Calculations on PdAuNiIn (Pmmm) with BLYP yield an E_f of -0.1 eV/atom.

With SCAN+rVV10, we obtain for RbCa₂Cl₅ (Immm, #71) an atomic volume of 26 Å³ per atom.

With TASK, we obtain for A-Gd₂O₃ (shear strain of +2.25% between the [1-100] and [0001] directions) a magnetic moment per atom of 2.8 Bohr magnetons per atom.

Calculations on ordered In₀.₂₅Al₀.₇₅Sb (R3m, #160) with HISS yield an atomic volume of 30 Å³ per atom.

Calculations on FeGe₂ (P4₂/mnm, #136) with HSE06 hybrid DFT yield a min. optical phonon freq. at Γ (imag. as negative) of 78.19 cm-1.

Calculations on nine-layer rhombohedral BaRuO₃ (-3.6% axial strain along [11-20] at fixed cross-section) with r2SCAN+SOC (remark: doubtful: the average over energy may be far from the value at the Fermi level itself, and can even change the other way) yield a density of states within about 0.4 eV of the Fermi energy of 0.564 states/eV per atom.

With r2SCAN meta-GGA, we obtain for FeCu2Ga4 (I4/mmm) (-1% biaxial strain in the (100) plane) a min. optical phonon freq. at Γ (imag. as negative) of 70.07 cm-1.

With DFT-LDA, we obtain for Sb₂STeSe (P2/m, #10) a min. optical phonon freq. at Γ (imag. as negative) of 51.50 cm-1.

Calculations on Mg₄S₂SeTe (I-42m, #121) with DFT (PBEsol) yield an E_f of -1.2 eV/atom.

Calculations on VNbCSn (P-3m1, #164) with PET-MAD-S 1.6 (machine-learned potential) yield a Voigt–Reuss–Hill shear modulus of 73.93 GPa, a polycrystalline Young's modulus (Hill) of 190.3 GPa, an elastic stiffness c11 of 230.6 GPa, an elastic stiffness c12 of 95.97 GPa, an elastic stiffness c13 of 106.9 GPa and an elastic stiffness c33 of 267.4 GPa.

With TASK, we obtain for Mg₂Hg₂SSeTe₂ (Cmm2, #35) a reciprocal of the direction-averaged inverse hole effective mass of 0.334 m₀.

Calculations on Ba₂SrAu (P4/mmm, #123) with AM05 yield an atomic volume of 43 Å³ per atom.

With DFT-LDA, we obtain for Mg₂Hg₂Se₃Te (P3m1, #156) (+1% biaxial strain parallel to (0001)) an atomic volume of 29 Å³ per atom.

With PET-MAD-S 1.6 (machine-learned potential), we obtain for fcc Pd (+1.5% biaxial strain parallel to (111)) an E_strained − E_unstrained of 4.752 meV per atom and an average in-plane stress (tensile positive) of 3.456 GPa.

Calculations on Ti2Li (I4/mmm) (on the lattice of Ti2Ag) with DFT (PBEsol) yield a min. optical phonon freq. at Γ (imag. as negative) of 229.8 cm-1.

Calculations on Sc₆Li₂CdGa₃ (Immm, #71) with PET-OMAD-S (machine-learned potential) yield a vt (polycrystal) of 2.910 km/s and a Debye temperature (elastic) of 361.4 K.

With vdW-DF-cx, we obtain for AgCuS (P6₃/mmc, #194) (remark: doubtful: it relaxed to a cell whose proportions differ from the given one's by over 8%) a density of states within about 0.2 eV of the Fermi energy of 0.036 states/eV per atom.

Calculations on Cu₂SiS₃ (Cmc2₁, #36) (-1% strain applied along the [100] axis) with r2SCAN meta-GGA yield a maximum distance from Si to its first-shell neighbors of 2.248 Å and an avg. transverse strain εT of 0.284 %.

With ωB97X, we obtain for CdI2-type SiS₂ (-0.5% strain applied along the [11-20] axis) a calculated electronic band gap of 6.8 eV.

Calculations on TaRuAgNi (Pmmm) with DFT (PBEsol) yield a resistivity ρ at 300 K of 14 μΩ cm.

Calculations on Ba₂AlBiO₆ (Fm-3m, #225) with DFT (PBEsol) yield an E_f of -2.4 eV/atom.

Calculations on BaHfBi₂ (R-3m, #166) ((0001) plane strained biaxially by +2%, remaining dimensions unchanged) with PET-OMat-S (machine-learned potential) (remark: without LO-TO splitting) yield a highest optical phonon frequency at Γ of 116 cm-1.

With r2SCAN meta-GGA, we obtain for In₃AsS₃ (Cm, #8) (+3% strain applied along the [001] axis) (remark: without LO-TO splitting) a highest optical phonon frequency at Γ of 342 cm-1.

Calculations on Ir₃In (Pm-3m, #221) with r2SCAN meta-GGA yield a density of 18.59 g cm⁻³, an average distance from each atom to its closest neighbor of 2.795 Å, a lattice parameter a of 3.953 Å and an average Ir-site bond length (12 nearest neighbors) of 2.795 Å.